We ran hybrid DFT (HSE06) on a missing nitrogen atom with 2 added hydrogen atoms near the Si(001)/Si2N2O interface (0.2 Å from interface 1 on the Si side) (remark: one site in one model) and found that its total spin magnetisation in charge state -1 is 0.00 μ_B. When a-SiOₓ with x = 1.75 and one extra Ni atom (charge +2 e, most stable site in each amorphous cell, cell-averaged) is calculated with DFT (r2SCAN) (remark: the glass is a bond-switching model), the total magnetisation is 2 μ_B.